Formula  Space group  System  Functional  DOS near E_F (about ±0.4 eV) [states/eV per atom]
CaY2Te3  P-3m1  neutral Te-on-Ca antisite, 24-atom cell  HSE06 hybrid DFT  0.295